At the r2SCAN+SOC level, monoclinic ordered CsPbBr1.5Cl1.5 [Cm, monoclinic] shows an energy of mixing ΔE_mix (reference states: CsPbBr3 and CsPbCl3, both in space group Cmcm) of 2.965 meV/atom.